First-principles data

Q: What does PBEsol on HSE06 geometries give for Be on Si's site next to interstitial F in 4H-SiC in P63mc (4H polytype, charge 0, spin 1/2, on the hexagonal site of Si, about Cs symmetry, nucleus: F with 1 C at 1.48 Å and 1 Be at 1.52 Å, part of the defect, 2.29 Å from the atom with the most spin)?
A: The spin density integrated over the atom's Voronoi cell is 0.032 electrons.

Task: estimate the PBEsol on HSE06 geometries result for the S_Si-Pt_Si complex in c-elemental silicon (charge -1, spin 1/2, about Cs symmetry, nucleus: Si with 4 Si at 2.36 to 2.39 Å, 4.03 Å from the atom with the most spin, mean of 2 alike) (remark: this charge is never the stable one).
Answer: spin density integrated over the atom's Voronoi cell 0.016 electrons

Task: estimate the hybrid DFT (HSE06) result for the Cu_i-Al_Hf complex in m-hafnium(IV) oxide (charge +3, spin 1/2, about C1 symmetry, nucleus: Cu with 5 O at 1.80 to 2.36 Å, 1 Al at 2.53 Å and 1 Hf at 2.68 Å, part of the defect, 3.24 Å from the atom with the most spin).
Answer: spin density integrated over the atom's Voronoi cell -0.002 electrons and d-orbital spin population in the atom's PAW sphere -0.001 electrons

Task: estimate the PBEsol on HSE06 geometries result for the Sc_Hf-La_Zr complex in ordered Hf0.5Zr0.5O2 in Pc, No. 7 (polar orthorhombic phase, Hf and Zr in alternate (001) planes, charge -1, spin 1/2, about C1 symmetry, nucleus: Hf with 7 O at 2.03 to 2.26 Å, 3.98 Å from the atom with the most spin) (remark: this charge is never the stable one).
Answer: spin density integrated over the atom's Voronoi cell 0.008 electrons